Simulation summary

With SG4, we obtain for rhombohedral Na₄BaBi₂ [R3̄m, no. 166] a G_Hill of 13.45 GPa, a Hill Young's modulus EH of 33.28 GPa, an elastic constant C11 of 46.41 GPa, an elastic constant C12 of 11.80 GPa, an elastic constant C13 of 11.08 GPa and an elastic constant C33 of 32.06 GPa.